rev-vdW-DF2 predicts that the dissociation of adsorbed (CH3)2NNH2 into adsorbed CH3N(CH2)NH2 and H on Ru(0001) with 1.3 preadsorbed ethylbenzene molecules per nm² (1.59 nm² cell, PhEt: ethylbenzene) (remark: this method missed its lab check on clean surfaces' barriers; the clean surface's cell may differ in width) has an energy of the transition state less that on the clean surface, both relative to the gas of 0.56 eV.